Calculations on MgHg₄Se₅ (#119) with r²SCAN+rVV10 yield an enthalpy of formation of -0.47 eV per atom. Calculations on CuAlSiO₄ (#82) (spin polarization neglected) with r²SCAN yield an average volume per atom of 11.8 Å³/atom. With the study of a defect in DD-RSH-CAM (in r²SCAN's lattice), we obtain for a substitutional Zn impurity at the Al site in Sr₁₂Al₁₄O₃₃ (#82) an EC − ED (DD-RSH-CAM) of 3.88 eV, a defect acceptor level above the VBM (DD-RSH-CAM) of 2.94 eV and a distance of the deepest charge transition level from the closer band edge, calculated with DD-RSH-CAM of 2.14 eV. Calculations on AgHf14ZrO32 (P1) with r²SCAN yield a bulk modulus K of 201 GPa. With r²SCAN, we obtain for K₃SiO₃(NH₂) (#2) a mass per unit volume of 2.47 g/cm^3, an E_hull (compound itself excluded from the hull) of -5 meV atom⁻¹ and an energy of cohesion of 4.22 eV per atom. Calculations on a (201) slab of Zr₄PtGa (#124) with r²SCAN yield a surface formation energy of 1.91 J/m². With r²SCAN, we obtain for CaRuSn₂ (#63) a magnetic moment per atom of 0.00 μB per atom. Calculations on LiLaW₂O₈ (#2) with r²SCAN yield an enthalpy of formation of -2.75 eV per atom. Calculations on CaMnI₄ (#12) with r²SCAN+rVV10 yield a max. atomic moment of 4.57 μB, a net magnetization of 0.00 T and a lowest energy among non-FM spin configurations, referenced to FM of -2 meV per magnetic atom. With r²SCAN+D4, we obtain for Te2Se (P3m1) an average volume per atom of 30.5 Å³/atom. With r²SCAN, we obtain for a (110) slab of HfWO₄ (#2) a surface formation energy of 1.67 J/m². With r²SCAN, we obtain for AuSeO₃ (#2) an enthalpy of formation of -0.48 eV per atom. With PBEsol, we obtain for Sc₃Ga (#194) a bulk modulus K of 64 GPa. With a search for surface states (r²SCAN), we obtain for AgCuAl₂Te₄ (#82) (face: (1 0 2)) a calculated energy range of the band gap covered by surface states of 0.42 eV, a calculated extent of occupied surface states into the band gap of 0.08 eV and a calculated band gap narrowing due to unoccupied surface states of 0.34 eV. Calculations on BaCu2Ge (P63/mmc) with r²SCAN yield a bulk modulus K of 59 GPa. Calculations on BaSrZnWO6 (F-43m) with r²SCAN yield a mass per unit volume of 7.29 g/cm^3, an E_hull (compound itself excluded from the hull) of 13 meV atom⁻¹ and an energy of cohesion of 5.73 eV per atom.